DFT results

Formula	Symmetry	System	Theory	DOS near E$_{F}$ (about ±0.4 eV) [states/eV per atom]
Ta$_{9}$Ni$_{2}$S$_{6}$	P$\bar{6}$2m, no. 189	S-site Se (4-fold site), Se doping level: 5.56%	r2SCAN+SOC	0.425